Computed values

formula  case  functional  remark  result
SiHCl₃ on CH₃-terminated Si(111), all top-layer Si dangling bonds capped by CH₃  associative (non-dissociative) adsorption at 0.87 nm⁻²  ωB97M-V//r2SCAN+rVV10  not checked against measurements  adsorption energy (negative if bound) -0.35 eV
SiH3Me adsorbed on bare Cu(111)  associative (non-dissociative) adsorption at 1.14 nm⁻²  rev-vdW-DF2  the same calculation in r2SCAN+rVV10 missed its lab check  adsorption energy (negative if bound) -0.37 eV
CuCl adsorbed on Al-terminated θ-CuAl2(001) precovered with 15.7 Al per nm²  surface cell area 1.46 nm²  optB88-vdW//rev-vdW-DF2  the same calculation in rev-vdW-DF2 missed its lab check on clean surfaces; the surface itself rearranges; an adsorbed state may be short-lived; it may split as it lands  adsorption energy (negative if bound) -3.54 eV
SiCl₃CH₃ on Ru/Si-terminated RuSi(110) (CsCl prototype)  -  rev-vdW-DF2  this method missed its lab check  adsorption energy (negative if bound) -0.48 eV; formation energy (against CH4(g), SiH4(g), HCl(g) and H2(g)) -2.85 eV
NH2 adsorbed on 4H-SiC(0001), with one H on each top Si atom  coverage 1.02 per nm², intact  ωB97M-V//r2SCAN+rVV10  not checked against measurements; at best metastable, as a reacted form is lower in r2SCAN+rVV10  adsorption energy (negative if bound) -0.12 eV
atomic H adsorbed on bare α-MoO3(010)  coverage 0.77 per nm²  RPBE-D3//r2SCAN+rVV10  not checked against measurements  adsorption energy (negative if bound) -2.80 eV; adsorption energy (against half a free H2 molecule) -0.51 eV
atomic O adsorbed on diamond(111), with one H on each top C atom  1.14/nm² coverage  RPBE-D3//r2SCAN+rVV10  not checked against measurements; the gap nearly closes, so it's sensitive to the cell and method; at best metastable, as a reacted form is lower in r2SCAN+rVV10  adsorption energy (negative if bound) -0.60 eV; adsorption energy (against half a free O2 molecule) 2.30 eV
EtSH adsorbed on hydroxylated wurtzite ZnO(10-10), with 3.0 terminal OH, 3.0 bridging OH and 3.0 H2O per nm²  associative (non-dissociative) adsorption at 0.75 nm⁻²  ωB97M-V//r2SCAN+rVV10  not checked against measurements; at best metastable, as a reacted form is lower in r2SCAN+rVV10  adsorption energy (negative if bound) -0.50 eV
MoO2I2 adsorbed on Mo(111)  -  r2SCAN+rVV10//rev-vdW-DF2  the same calculation in rev-vdW-DF2 missed its lab check; a bond is so stretched that an adsorbate may be little more than its pieces; some starts fell apart, so it may be short-lived  adsorption energy (negative if bound) -8.03 eV; formation energy (against Mo(s), HI(g), H2O(g) and H2(g)) -8.44 eV
atomic H adsorbed on Ge(100)-(2×1), with one Cl on each dimer atom  coverage 0.78 per nm²  HSE06-D3//r2SCAN+rVV10  not checked against measurements; distant slab atoms move, so it may depend on the cell's size; a bond of the surface opens  adsorption energy (negative if bound) -1.36 eV; adsorption energy (against half a free H2 molecule) 0.91 eV
AlH2(EtCp) adsorbed on Al/Ni-terminated NiAl(110)  -  rev-vdW-DF2  this method missed its lab check; some starts fell apart, so it may be short-lived  adsorption energy (negative if bound) -2.26 eV; formation energy (against Al(s), CH4(g) and H2(g)) 5.46 eV
C₂H₂/β-Si₃N₄(0001) with 6.0 NH₂ and 6.0 NH per nm²  associative (non-dissociative) adsorption at 0.67 nm⁻²  RPBE-D3//r2SCAN+rVV10  not checked against measurements  adsorption energy (negative if bound) -0.27 eV
CH3CH2OH adsorbed on Ir(111)  -  rev-vdW-DF2  this method missed its lab check  adsorption energy (negative if bound) -0.79 eV; formation energy (against CH4(g), H2O(g) and H2(g)) 0.88 eV
InCl3 adsorbed on bare anatase TiO2(101)  coverage 0.86 per nm², intact  r2SCAN+rVV10  not checked against measurements; counts from the monomer, though the vapour can be largely dimers  adsorption energy (negative if bound) -2.26 eV
NH₂ adsorbate on hydroxylated monoclinic HfO₂(1̄11) with surface densities of 2.3 nm⁻² terminal OH, 2.3 nm⁻² bridging OH and 2.3 nm⁻² H₂O  associative (non-dissociative) adsorption at 0.76 nm⁻²  RPBE-D3//r2SCAN+rVV10  not checked against measurements  adsorption energy (negative if bound) -0.93 eV
ZnMe2 adsorbed on α-cristobalite SiO2(101) with 4.9 single silanols per nm²  associative (non-dissociative) adsorption at 0.61 nm⁻²  rev-vdW-DF2//r2SCAN+rVV10  the same calculation in r2SCAN+rVV10 missed its lab check  adsorption energy (negative if bound) -0.38 eV
dicobalt hexacarbonyl tert-butylacetylene adsorbed on bare MgO(100)  associative (non-dissociative) adsorption at 0.71 nm⁻²  ωB97M-V//r2SCAN+rVV10  not checked against measurements  adsorption energy (negative if bound) -1.03 eV
LaCp3 adsorbed on hydroxylated α-Al2O3(0001), with 15.3 bridging OH per nm²  associative (non-dissociative) adsorption at 0.73 nm⁻²  RPBE-D3//r2SCAN+rVV10  not checked against measurements  adsorption energy (negative if bound) -1.23 eV
CH₃CH₂CH₃ on the silicon-terminated PtSi(011) surface, Miller index referred to axes b < a < c  -  r2SCAN+rVV10//rev-vdW-DF2  the same calculation in rev-vdW-DF2 missed its lab check  adsorption energy (negative if bound) -0.35 eV; formation energy (against CH4(g) and H2(g)) 1.16 eV
AlMe3 adsorbed on AlN(0001), with NH2 on three in four of the top Al atoms and NH3 on the rest  associative (non-dissociative) adsorption at 1.00 nm⁻²  HSE06-D3//r2SCAN+rVV10  not checked against measurements; the slab has an unscreened polarization field; counts from the monomer, though the vapour can be largely dimers  adsorption energy (negative if bound) -1.20 eV
HCl adsorbed on a free monolayer of WS2  coverage 0.72 per nm², intact  RPA+rSE@PBEsol//r2SCAN+rVV10  not checked against measurements  adsorption energy (negative if bound) -0.14 eV
adsorbed TiF₄ on the Si termination of C49-TiSi₂(021) (indexed with a < c < b)  -  rev-vdW-DF2  this method missed its lab check  adsorption energy (negative if bound) -0.27 eV; formation energy (against Ti(s), HF(g) and H2(g)) -5.97 eV
tBuOH adsorbed on hydroxylated monoclinic ZrO2(-111), with 4.5 bridging OH per nm²  associative (non-dissociative) adsorption at 0.75 nm⁻²  ωB97M-V//r2SCAN+rVV10  not checked against measurements; a bond of the surface opens  adsorption energy (negative if bound) -1.36 eV
H2O adsorbed on Ru(0001) precovered with 3.9 O per nm²  1.02 nm² cell  RPBE//rev-vdW-DF2  the same calculation in rev-vdW-DF2 missed its lab check on clean surfaces  adsorption energy (negative if bound) -0.35 eV; change in adsorption energy from the clean surface (positive if weaker) -0.18 eV
atomic N adsorbed on fluorinated bixbyite In2O3(111), with 3.4 bridging F per nm²  0.56/nm² coverage  rev-vdW-DF2//r2SCAN+rVV10  not checked against measurements; the gap nearly closes, so it's sensitive to the cell and method; a bond of the surface opens  adsorption energy (negative if bound) -2.22 eV; adsorption energy (against half a free N2 molecule) 2.94 eV
Mo(NMe2)4 adsorbed on bare TiN(100)  associative (non-dissociative) adsorption at 0.86 nm⁻²  r2SCAN+rVV10  this method missed its lab check  adsorption energy (negative if bound) -3.27 eV
C₆H₆ adsorbed on the Rh(111) surface  -  r2SCAN+rVV10//rev-vdW-DF2  the same calculation in rev-vdW-DF2 missed its lab check; some starts fell apart, so it may be short-lived; the slab's lower magnetic state isn't used  adsorption energy (negative if bound) -2.81 eV; formation energy (against CH4(g) and H2(g)) 4.46 eV
NH3 adsorbed on bare Nb(110)  coverage 0.81 per nm², intact  vdW-DF2  the same calculation in r2SCAN+rVV10 missed its lab check  adsorption energy (negative if bound) -0.79 eV
SiH3(NMe2) adsorbed on bare Cu2O(111)  associative (non-dissociative) adsorption at 0.81 nm⁻²  r2SCAN+rVV10  not checked against measurements; at best metastable, as a reacted form is lower in r2SCAN+rVV10  adsorption energy (negative if bound) -1.67 eV
RuO₄ adsorbed on the clean RuAl(110) surface  associative (non-dissociative) adsorption at 1.00 nm⁻²  vdW-DF2  the same calculation in r2SCAN+rVV10 missed its lab check; partly dissociated, with a bond stretched by over 18%; at best metastable, as a reacted form is lower in r2SCAN+rVV10  adsorption energy (negative if bound) -4.40 eV
HfCl₄ adsorption complex on an isolated two-dimensional MoS₂ single layer  associative (non-dissociative) adsorption at 0.72 nm⁻²  rev-vdW-DF2//r2SCAN+rVV10  not checked against measurements  adsorption energy (negative if bound) -0.42 eV
WCl₅ on an amorphous InGaZnO₄ film surface with [OH] = 6.9 nm⁻²  associative (non-dissociative) adsorption at 0.86 nm⁻²  ωB97M-V//r2SCAN+rVV10  not checked against measurements; one small patch, and a learned potential made the glass; the surface is metastable, as it has a lower form; a bond of the surface opens  adsorption energy (negative if bound) -3.41 eV